{"compound": "UNpMnB6", "space_group": "Pbam", "method": "r²SCAN", "net moment [μB per atom]": 0.00}
{"compound": "ZrAuCd", "space_group": "P-62m", "method": "r²SCAN", "shear modulus [GPa]": 52, "Young's modulus [GPa]": 137}
{"compound": "Na2TiO3", "space_group": "Cmcm", "experiment": "Na2TiO3 (phase not stated): density 3.19 g/cm³", "method": "r²SCAN", "density [g/cm³]": 3.09, "cohesive energy [eV/atom]": 5.18}
{"compound": "Cu2NiO4", "space_group": "Fd-3m", "method": "r²SCAN", "density [g/cm³]": 5.98, "energy above competing phases [meV/atom]": 104, "cohesive energy [eV/atom]": 4.13, "states at Fermi level [per eV per atom]": 0.28}
{"compound": "lithium cyanamide", "space_group": "I4/mmm", "method": "PBE", "shear modulus [GPa]": 16.9, "Young's modulus [GPa]": 45}
{"compound": "KAlSi", "space_group": "P-3m1", "method": "r²SCAN", "volume [Å³ per atom]": 31.6}
{"compound": "sodium yttrium carbonate", "space_group": "R-3", "method": "HSE06", "volume [Å³ per atom]": 12.3}
{"compound": "MgMnVTe3", "space_group": "P-6m2", "method": "r2SCAN+rVV10", "energy above competing phases [meV/atom]": 24}
{"compound": "NaRuWO6", "space_group": "P21", "method": "r2SCAN+U", "net moment [μB per atom]": 0.00}
{"compound": "sulfur dibromide", "space_group": "I-42d", "method": "rev-vdW-DF2", "volume [Å³ per atom]": 29.7}
{"compound": "Pr2Fe3B12", "space_group": "Pmm2", "method": "PBE", "density [g/cm³]": 5.83, "energy above competing phases [meV/atom]": 175, "states at Fermi level [per eV per atom]": 0.40}
{"compound": "Li5Zn2Al", "space_group": "P21/m", "method": "PBE", "volume [Å³ per atom]": 15.7}
{"compound": "Rb3NiO2", "space_group": "P3121", "method": "r²SCAN", "density [g/cm³]": 3.95, "energy above competing phases [meV/atom]": 15, "cohesive energy [eV/atom]": 3.20}
{"compound": "AgHgSBr", "space_group": "P4/mmm", "experiment": "AgHgSBr (orthorhombic): density 6.59 g/cm³ (X-ray density)", "method": "r2SCAN+rVV10", "density [g/cm³]": 6.60, "energy above competing phases [meV/atom]": 20, "cohesive energy [eV/atom]": 2.45}
{"compound": "ordered GeSe0.5S0.5", "space_group": "Pmn21", "system": "gap: HSE06, wavelength: 589, thickness: 500", "method": "r2SCAN+rVV10 with independent particles and HSE06's gap, at long wavelengths", "long-wave refractive index by independent particles": 3.38, "long-wave birefringence by independent particles": 0.062}
{"compound": "La3MoN5", "space_group": "I4/mcm", "method": "r²SCAN", "net moment [μB per atom]": 0.00}